Computed values

AgAlSnS4 in I-4, +1.6% biaxial strain in the (001) plane
functional: PBEsol
total (electronic + ionic) dielectric constant: 9.6

In$_{2}$GaAlP$_{3}$Sb in Cm, +2% biaxial strain in the (001) plane
functional: LC-ωPBE
remark: without LO-TO splitting
highest-frequency Γ mode without LO–TO splitting: 403 cm^-1

CsCl-type CoAl
functional: PBEsol+DMFT
highest long-lived on-site d-electron moment in the paramagnetic (PM) phase: 0.123 μB
maximum equal-time d-shell moment: 1.313 μB
mass enhancement m*/m: 1.369

LaTeO$_{3}$F in P$\bar{1}$, +0.5% uniaxial strain along [100]
functional: PBEsol
total (electronic + ionic) dielectric constant: 9.4

MgGa$_{4}$P$_{4}$S in R3m
functional: PBEsol
hole effective mass m$_{h}$* harmonically averaged over directions: 0.261 m_e

KNaAu$_{2}$S$_{2}$ in Amm2
functional: vdW-DF
CBM effective mass: 0.67 m_e

Sn$_{4}$HfS$_{4}$Se$_{6}$ in P3m1
functional: rVV10
K$_{0}$: 35 GPa

SrCu$_{2}$SiSSe$_{3}$ in P1
functional: HSE06
calculated E$_{g}$^dir: 2.203 eV

Ir$_{2}$CoAl$_{3}$ in P4/mmm
functional: PBEsol
remark: without LO-TO splitting
highest-frequency Γ mode without LO–TO splitting: 433 cm^-1

Sn4AsBr5 in #12
functional: LDA
calculated band-gap energy: 0.42 eV

SrLaCuIn in F$\bar{4}$3m
functional: PBEsol
single-crystal elastic constant C44: 21.29 GPa
Drude ħω_p (rms average over x, y and z): 4.024 eV
orientationally averaged ρλ figure of merit: 15.69 10⁻¹⁶ Ω m²
Poisson's ratio ν$_{H}$ in the Hill approximation: 0.328
isotropic aggregate V$_{P}$: 3.328 km s⁻¹
transverse sound velocity v$_{t}$ of the polycrystalline aggregate: 1.683 km s⁻¹

FeAu in P4/nmm
functional: PET-OMat-S (machine-learned potential)
remark: without LO-TO splitting
highest-frequency Γ mode without LO–TO splitting: 218 cm^-1

Pd2AgSn2 in P-3m1
functional: PBEsol
lowest optical phonon frequency at Γ (imaginary shown as negative): 82.12 cm^-1

HfZr3N4Se2 in Cm
functional: PET-OMat-S (machine-learned potential)
enthalpy of formation: -1.68 eV per atom

NiAuIn4 in P4/mmm
functional: r²SCAN
electronic DOS in a window of about ±0.2 eV centered on the Fermi energy: 0.362 states/eV per atom
Drude ħω_p (rms average over x, y and z): 7.119 eV
ab-plane unscreened plasma frequency: 7.328 eV
c-axis Drude plasma frequency: 6.680 eV
orientationally averaged ρλ figure of merit: 10.85 10⁻¹⁶ Ω m²
ρλ figure of merit for basal-plane transport: 10.32 10⁻¹⁶ Ω m²

InNH$_{2}$ in P3m1
functional: DD-RSH-CAM
calculated band-gap energy: 3.94 eV

CoGe$_{2}$I$_{6}$ in C2/m
functional: rVV10
K$_{0}$: 20 GPa

Na2TlPS4 in I-42m
functional: PBEsol
remark: doubtful
hole effective mass m$_{h}$* harmonically averaged over directions: 0.735 m_e

TiGe$_{3}$Te$_{8}$ in P2
functional: PBEsol
K$_{0}$: 42 GPa

NbVO$_{5}$ in Pmn2$_{1}$
functional: rVV10
V/N: 13.5 Å³/atom

Ta$_{2}$Zr in C2/m
functional: PBEsol
electronic DOS in a window of about ±0.4 eV centered on the Fermi energy: 1.328 states/eV per atom
highest phonon frequency at q = 0 for the cell used in the calculation: 171.9 cm^-1

Y$_{3}$Au$_{2}$In in P4/mmm
functional: LAK
electronic DOS in a window of about ±0.4 eV centered on the Fermi energy: 0.579 states/eV per atom

ZnAlSbSe in R3m
functional: HSE06
lattice constant a: 4.232 Å
cell length c: 20.43 Å
ρ$_{calc}$: 4.607 g/cc
mean nearest-neighbour (NN) spacing: 2.518 Å
average distance from Sb to its 4 nearest neighbors: 2.615 Å

Sn$_{3}$TeSe$_{5}$ in R3, +1.5% biaxial strain in the (0001) plane, other dimensions held
functional: LDA (VWN)
calculated band-gap energy: 0.21 eV